First-principles data

DFT-LDA run on Cd3S2Se (P63mc), (10-10) surface, 10.9 Å film (remark: doubtful: it includes the strain energy of another functional's geometry) finished: surface energy = 0.42 J/m²
DFT-LDA run on Pb2OF2 (P42/nmc) (remark: doubtful: it includes the strain energy of another functional's geometry) finished: formation energy = -1.95 eV per atom
r²SCAN run on (10-11) rhombohedral Ir2CuAl4 surface (R-3m), 10.8-Å-thick slab finished: work function = 4.20 eV
r²SCAN+SOC run on cubic MgZrPdZn (F-43m), neutral Zr-on-Mg antisite defect, calculated in a cell of 32 atoms (remark: doubtful: the average over energy may be far from the value at the Fermi level itself, and can even change the other way) finished: density of states within about 0.4 eV of the Fermi level = 0.454 states/eV per atom
HSE run on Ti3PdAl2 (Cmmm), (100) surface, 9.5 Å film finished: density of states within about 0.2 eV of the Fermi level = 0.801 states/eV per atom
GGA-PBEsol run on tetragonal ordered In0.25Ga0.25Al0.5P (P-4m2), Cd on the Al site (site 3 of 3), 1 in every 8 substituted finished: substitution energy = 1.82 eV
GGA-PBEsol run on orthorhombic Sr4HfCoO8 (Cmmm), neutral vacancy on the O sublattice (next to 1 Co), 28-atom cell, chemical potentials of the pure elements (remark: doubtful) finished: formation energy = 2.59 eV
EAM (force field) run on monoclinic Ti8Co3Ni (C2/m) finished: bulk modulus = 121 GPa
PBEsol+DMFT run on (110) cubic MgZrCo2 surface (Fm-3m), 4.3-Å-thick slab finished: largest lasting moment of a d shell in the paramagnet = 0.318 μB, largest instantaneous moment of a d shell = 1.411 μB, mass enhancement of the quasiparticles = 1.498
HSE run on (100) tetragonal ditantalum silicide surface (I4/mcm), 9.2-Å-thick slab finished: computed band gap = 0.00 eV [experiment: bulk Ta2Si (I4/mcm): band gap 0 eV (metallic, no gap)]
GGA-PBEsol run on WPt3Ni, (010) film, film thickness ~14 Å, plane indexed on the ordered lattice, Ir replacing the outermost Pt atoms finished: mean distance to the nearest neighbour = 2.600 Å, height between the outermost atoms = 12.03 Å, distance from a replaced site to the nearest atom of the rest of the film = 2.505 Å
DFT-LDA run on (11-20) trigonal ordered Hg0.25Zn0.75S0.75Te0.25 surface (P3m1), 10.0-Å-thick slab finished: computed smallest direct gap = 0.976 eV
r²SCAN run on tetragonal CaRuBN (P4/nmm), Ir on the Ru site, with 25% iridium finished: lattice constant a = 3.609 Å, lattice constant c = 7.976 Å, mean distance from the doped site to its 8 nearest neighbours = 2.416 Å, change in volume per atom = 0.568 %
HSE run on cubic CoNiAs (F-43m) finished: density of states within about 0.2 eV of the Fermi level = 0.392 states/eV per atom, mean Fermi velocity = 4.452 10⁵ m/s
r²SCAN run on monoclinic Y4N2STe2 (C2/m) finished: formation energy = -1.98 eV per atom
r²SCAN run on rhombohedral TlTaF6 (R-3m) finished: hole mass (harmonic mean over directions) = 1.421 m_e